When orthorhombic WVO₄ [Pmn2₁] ((010) biaxial strain, ε = +1.5%) is calculated with DFT (PBE), the net magnetization is 0.30 μB per atom.
When tetragonal Mg₄GeSiO₈ [I4̄] is calculated with DFT (PBEsol), the calculated minimum vertical band gap is 3.794 eV.